The (110) surface of zinc-blende InSb (F-43m) (7.0 Å film) was studied in revPBE (remark: doubtful: it includes the strain energy of another functional's geometry), where its surface energy equals 0.31 J/m².

The (100) face of ThOs2Si2 (I4/mmm) (film 8.4 angstroms in thickness) was studied in GGA-PBEsol, where its density of states within about 0.2 eV of the Fermi level equals 0.739 states/eV per atom.